Formula & Space group & Case & Method & Calculated energy band gap [eV] \\
\hline
B14Se5 & P1 & - & hybrid DFT (HSE06) & 0.94 \\
LiCu3Cl4 & C2 & - & hybrid DFT (HSE06) & 3.42 \\
Lu2Ge2O7 & C2/m & - & DFT (PBE) & 3.68 \\
CdInAlTe4 & I-4 & start: HSE06 & GW (G0W0@HSE06) & 2.58 \\